First-principles data

PET-OMAD-S (machine-learned potential) predicts that BeCd₄SSe₄ (Imm2, no. 44) has a formation energy per atom of -0.58 eV/atom.

r²SCAN predicts that VMn₂ (I4/mmm, no. 139) (remark: without LO-TO splitting) has a highest Γ-point phonon frequency of 356 1/cm.

r²SCAN gives Zr₂Se (P6₃/mmc, no. 194) (under biaxial strain of +1.5% in the (112̄0) plane, other dimensions fixed) a lowest zone-center optical phonon frequency (negative if imaginary) of 80.36 1/cm.

r²SCAN gives MgPd5As (P4/mmm) a cell parameter a of 3.971 angstrom, a lattice parameter c of 6.986 angstrom, a theoretical density of 9.514 g/cm3 and a mean nearest-neighbour distance of 2.581 angstrom.